compound & symmetry & functional & remark & result & measured \\
\hline
Rb3PbZn2F9 & P-3m1 & r²SCAN shifted to the HSE06 gap & - & energy at which direct absorption first reaches 1 per micrometre 6.11 eV; calculated excess of the optical onset over the energy gap 0.60 eV; energy at which direct absorption first reaches 10 per micrometre 6.12 eV; direct absorption coefficient at 589 nm 0.00 per μm; ideal solar cell efficiency for a 0.5 μm thick absorber with direct absorption only 0.0 % & - \\
In2Ti3Se6 & P-1 & r2SCAN meta-GGA & - & principal EFG component Vzz at the In site -3.72 ×10²¹ V/m²; η of the EFG at In 0.35; modulus of the indium nuclear quadrupole coupling e²Qq/h 69.5 MHz; max. NQR freq. (In) 11.5 MHz & - \\
CaMgAu & P4/nmm & r2SCAN meta-GGA & - & imaginary part of the interband dielectric function at 3 eV 4.1; imaginary part of the interband dielectric function at 5 eV 4.7 & - \\
Na3La2NdTe6 & C2/m & HSE06 hybrid DFT & 4f levels left out & calculated min. direct gap 2.34 eV; calculated band gap in the presence of spin-orbit coupling 1.69 eV; calculated minimum vertical band gap in the presence of SOC 2.22 eV & - \\
monohydrocalcite (CaCO3·H2O) & - & r²SCAN+rVV10 & - & compression modulus 58 GPa & - \\
MoO3 & P4/nmm & r2SCAN meta-GGA & - & hole effective mass in the ab plane 1.0 m_e & - \\
C12H14N2O10U & P-1 & r²SCAN+rVV10 shifted to the HSE06 gap & - & long-wavelength refractive index 1.70; ε_inf 2.89; index of refraction at 589 nm 1.74; optical birefringence (λ → ∞) 0.176; optical birefringence at 589 nm 0.180; νd 26 & - \\
Mo3P2 & Pnma & r2SCAN meta-GGA & - & Mo 4d partial density of states at the Fermi level per eV per Mo atom 0.80; P 3p partial density of states at the Fermi level per eV per P atom 0.10 & - \\
CsPm(SO4)2 & P-3 & r2SCAN meta-GGA & - & effective mass of conduction electrons within the a–b plane 1.9 m_e; effective electron mass in the c direction 5.7 m_e & - \\
Y5Co2Zn & I4/mcm & r2SCAN meta-GGA & - & principal EFG component Vzz at the Co site 1.81 ×10²¹ V/m²; η of the EFG at Co 0.19; modulus of the cobalt nuclear quadrupole coupling e²Qq/h 18.4 MHz; max. NQR freq. (Co) 3.93 MHz; principal EFG component Vzz at the Zn site 0.18 ×10²¹ V/m²; η of the EFG at Zn 0.00 & - \\
La3CoGa3Ge2 & P-62m & r2SCAN meta-GGA & - & shortest Co–Ga bond length 2.68 Å; shortest La–Co bond length 2.88 Å; shortest Ga–Ge bond length 2.95 Å & - \\
SrMg4Ge2 & P42/mnm & r2SCAN meta-GGA & - & shear modulus μ 33.8 GPa; Young's modulus (Y) 82.4 GPa; negative ratio of transverse to axial strain 0.22; mass per unit volume 3.41 g/cc; bulk modulus 48.6 GPa; A^U 0.11 & - \\
C10H12F6O6 & P21/c & r²SCAN+rVV10 shifted to the HSE06 gap & - & n(589 nm) at 47° from the a axis 1.48; refractive index along the b axis at 589 nm 1.54; n at 589 nm along the indicatrix axis 37° from the crystallographic c axis 1.57 & - \\
Ag2InBS4 & I-4 & r2SCAN meta-GGA & - & density-of-states mass of conduction electrons 0.21 m_e; electron effective density of states (Nc) at 300 K 2.3e+18 cm⁻³; energy distance from the lowest conduction band to the next 1.28 eV; effective mass of holes 0.94 m_e; hole density-of-states effective mass 2.3 m_e; effective density of states at the valence band edge at 300 K 8.8e+19 cm⁻³ & - \\
CsC2N7O6 & P-1 & r2SCAN meta-GGA & - & Cs 5p electron count per atom (filled states) 6.0; occupied Cs 5p band center relative to the valence band maximum -5.57 eV; C 2p electron count per atom (filled states) 2.1; occupied C 2p band center relative to the valence band maximum -5.37 eV; N 2p electron count per atom (filled states) 2.7; occupied N 2p band center relative to the valence band maximum -4.36 eV & - \\
Cu13P2 & P-1 & r2SCAN meta-GGA & - & Cu 3d partial density of states at the Fermi level per eV per Cu atom 0.081; P 3p partial density of states at the Fermi level per eV per P atom 0.36 & - \\
Sc6Ir5Ga & Immm & r2SCAN meta-GGA & - & E_form -1.04 eV/atom & - \\
V3As2 & P4/m & r2SCAN meta-GGA & - & C16 15.2 GPa & - \\
face-centered cubic Nd & - & r2SCAN meta-GGA & - & compression modulus 33 GPa & Nd (P63/mmc): bulk modulus = 32.7 GPa (measurement temperature between 1 and 300 K) \\
Sc2PtAl8 & P4/mmm & r2SCAN meta-GGA & - & plasma frequency 4.78 eV; RMS Fermi velocity 7.01 ×10⁵ m/s; ρλ 16.1 ×10⁻¹⁶ Ω m²; minimum plasma energy ħω_p 2.94 eV; Drude plasma energy (maximum over directions) 5.47 eV; figure of merit ρλ along the optimal transport axis 12.8 ×10⁻¹⁶ Ω m² & - \\
Hf4BiSbAs2 & P-6m2 & r2SCAN meta-GGA & - & As 4p electron count per atom (filled states) 3.7; arsenic 4p band centre (filled states only, Fermi level at zero) -4.50 eV & - \\
NbMnCo & Imma & r2SCAN meta-GGA & - & mean Bader basin volume V_Bader of Nb 14.6 Å³; mean Bader basin volume V_Bader of Mn 12.2 Å³; mean Bader basin volume V_Bader of Co 13.3 Å³ & - \\
MgTi4O8 & P1 & r²SCAN+U & - & mean Bader basin volume V_Bader of Mg 4.9 Å³; mean Bader basin volume V_Bader of Ti 7.7 Å³; mean Bader basin volume V_Bader of O 14.8 Å³ & - \\
BaSrZnGa & R3m & r²SCAN+rVV10 & - & electronic DOS at the Fermi energy 0.52 per eV per atom & - \\
RbTl2InCl4 & P2/m & r²SCAN+rVV10 & - & hole effective mass along the b axis 0.43 m_e; [10−1] hole mass 0.45 m_e; [101] hole mass 0.48 m_e & - \\
CuHfF6 & I4/mmm & r²SCAN+U & - & net spin moment 0.00 μB/atom & - \\
Ni6PdPt5 & Immm & r2SCAN meta-GGA & - & mean Bader basin volume V_Bader of Ni 10.0 Å³; mean Bader basin volume V_Bader of Pd 14.5 Å³; mean Bader basin volume V_Bader of Pt 16.5 Å³ & - \\
YAu3F12 & R-3c & r2SCAN meta-GGA & - & density-of-states mass of conduction electrons 3.4 m_e; electron effective density of states (Nc) at 300 K 1.6e+20 cm⁻³; energy distance from the lowest conduction band to the next 0.03 eV; effective mass of holes 12 m_e; hole density-of-states effective mass 15 m_e; effective density of states at the valence band edge at 300 K 1.4e+21 cm⁻³ & - \\
UPd5Al2 & I4/mmm & r2SCAN meta-GGA & - & Bader partial charge averaged over U sites 1.58 e; Bader partial charge averaged over Pd sites -1.08 e; Bader partial charge averaged over Al sites 1.91 e & - \\
Gd3AlO6 & Cmc21 & r2SCAN meta-GGA & - & Gd 5d electron count per atom (filled states) 1.2; occupied Gd 5d band center relative to the valence band maximum -2.38 eV; Gd 4f electron count per atom (filled states) 7.1; occupied Gd 4f band center relative to the valence band maximum -2.10 eV; Al 3p electron count per atom (filled states) 0.7; occupied Al 3p band center relative to the valence band maximum -3.02 eV & - \\
YS2 & P21/c & HSE06 hybrid DFT & - & calculated band-gap energy 1.12 eV & - \\
Cs2LiCr(CN)6 & P21/c & r²SCAN shifted to the HSE06 gap & - & long-wavelength refractive index 1.63; ε_inf 2.66; index of refraction at 589 nm 1.65; optical birefringence (λ → ∞) 0.005; optical birefringence at 589 nm 0.006; νd 42 & - \\